Hf3Ge3N8 [R-3m], +3% biaxial strain in the (11-20) plane
functional: GGA-PBEsol
E(ε) − E(0): 24.43 meV atom⁻¹
mean biaxial stress (tension positive): 10.97 GPa

β-elemental tin, +1.5% uniaxial deformation along [100]
functional: GFN1-xTB (tight binding)
remark: doubtful
E(ε) − E(0): -129.7 meV atom⁻¹
uniaxial tensile stress (negative in compression): -9.651 GPa

6H-SiC [P63mc], +3% biaxial strain in the (11-20) plane, other dimensions held
functional: GFN1-xTB (tight binding)
E(ε) − E(0): 30.30 meV atom⁻¹
mean biaxial stress (tension positive): 13.47 GPa

MgS3Zn2 [P3m1, no. 156], +1% (0001) biaxial strain, out-of-plane dimension fixed
functional: LDA
E(ε) − E(0): 2.310 meV atom⁻¹
mean biaxial stress (tension positive): 1.836 GPa

HfS2Te2Zr [P-3m1, no. 164], +1.5% (0001) biaxial strain, out-of-plane dimension fixed
functional: r²SCAN+rVV10
remark: doubtful
E(ε) − E(0): 4.695 meV atom⁻¹

stannite copper cadmium tin selenide [I-42m, no. 121], -3.6% (100) biaxial strain, out-of-plane dimension fixed
functional: CHGNet 0.3.0 (machine-learned potential)
E(ε) − E(0): 23.22 meV atom⁻¹
mean biaxial stress (tension positive): -4.450 GPa

Al6AsP5 [C222, no. 21], +1.6% uniaxial deformation along [010]
functional: GFN1-xTB (tight binding)
E(ε) − E(0): 1.127 meV atom⁻¹
uniaxial tensile stress (negative in compression): 1.068 GPa

Al4AsGaSb4 [R3m, no. 160], +3% (0001) biaxial strain, out-of-plane dimension fixed
functional: GGA-PBEsol
E(ε) − E(0): 19.29 meV atom⁻¹
mean biaxial stress (tension positive): 3.467 GPa

NiPtAl2 [P4/mmm], -0.8% uniaxial strain along [001]
functional: SevenNet-l3i5 (machine-learned potential)
remark: doubtful: it relaxed to a cell whose proportions differ from the given one's by over 8%
E(ε) − E(0): 0.230 meV atom⁻¹
uniaxial tensile stress (negative in compression): -0.683 GPa

Bi2O2Se [I4/mmm], +1.5% uniaxial strain along [001]
functional: GGA-PBEsol
E(ε) − E(0): 1.201 meV atom⁻¹
uniaxial tensile stress (negative in compression): 1.577 GPa

alpha-PbO2-type germanium(IV) oxide, [010], [100] shear strain component = +3%
functional: rigid-ion Morse (force field)
E(ε) − E(0): 3.173 meV atom⁻¹
shear stress component: 3.613 GPa

Cl2F2La2Se [R-3m, no. 166], +1.2% uniaxial deformation along [1-100]
functional: PET-MAD-S 1.6+D3(BJ) (machine-learned potential)
E(ε) − E(0): 0.983 meV atom⁻¹
uniaxial tensile stress (negative in compression): 1.129 GPa